Simulation summary

Crystal  Functional  Work of separation (WoS) [J m-2]  Closest atomic contact across the interface [angstrom]  Interfacial dipole shift [eV]
cubic SiGe(110)/monoclinic Al2O3(100) stack  r2SCAN+rVV10  0.281  1.70  0.787